Computed values

| crystal | system | theory | remark | transition level above valence band of β-Ga2O3 (+2/0) [eV] |
|---|---|---|---|---|
| oxygen vacancy near the a-Al2O3/β-Ga2O3(-201) interface | 0.8 Å into the β-Ga2O3 from interface 2, at a site bonded to 3 Ga | HISS | one site in one model; includes a wider rearrangement of the stack; the same calculation in HSE06 missed its lab check | 3.95 |